crystal, symmetry, case, method, vacuum work function [eV]
LiFe2Ga4, "P4/mmm, tetragonal", (111)-oriented surface, DFT-r2SCAN, 4.1
RuRe2O6, "Pbcn, orthorhombic", (101)-oriented surface, DFT-r2SCAN, 5.6
CrMn2Co3B3, "Pmma, orthorhombic", (201)-oriented surface, DFT-r2SCAN, 4.2
Th2Mn3Al, "R-3m, rhombohedral", (10-17)-oriented surface, DFT-r2SCAN, 3.4